Calculated properties

[evGW0 from r²SCAN] sodium yttrium oxide (NaYO2) (space group R-3m, no. 166): evGW0 direct band gap = 7.17 eV
[evGW0 from PBE] bismuth orthoborate (BiBO3) (space group P21/c, no. 14): evGW0 direct band gap = 5.06 eV